First-principles data

| Crystal | Symmetry | Case | Functional | Remark | Result |
|---|---|---|---|---|---|
| WSSe | Pmma | sheet, 2 layers | HSE12s | - | me* 0.38 m0 |
| hexagonal BaIn9Rh2 | P6/mmm | Pd-on-Rh substitution, 1 in 4 | r²SCAN | - | electronic density of states near the Fermi level (within about 0.4 eV) 0.308 states/eV per atom |
| tetragonal AgCl2Li | P-4m2 | S-on-Cl substitution, 1 in 16 | HSE | - | calculated largest energy gap near the Fermi level 2.157 eV; calculated gap between the highest occupied and lowest unoccupied levels 1.630 eV; total magnetic moment per cell 1 μB; largest single-site spin moment (m_max) 0.464 μB |
| tetragonal AlCu3S4 | I-42m | Cl-on-S substitution, 1 in 16 | r²SCAN | - | electronic density of states near the Fermi level (within about 0.4 eV) 0.593 states/eV per atom |
| tetragonal GeO7SiY2 | P43 | - | LDA | doubtful: it includes the strain energy of another functional's geometry | mixing energy relative to Y2Ge2O7 and Y2Si2O7 in the P43212 structure 1.977 meV per atom |
| As2HfMg | - | (11-20)-cut slab, about 8 Å thick (on the ordered crystal's own axes), with Bi for the outermost As | r²SCAN | - | electronic density of states near the Fermi level (within about 0.2 eV) 0.318 states/eV per atom |
| (11-20)-oriented trigonal AlBaHSn surface | P3m1 | 4.6 Å film | r2SCAN+rVV10 | - | IP 3.75 eV |
| Ta2AlC MAX phase | P63/mmc | - | LDA | - | electronic density of states near the Fermi level (within about 0.4 eV) 0.310 states/eV per atom |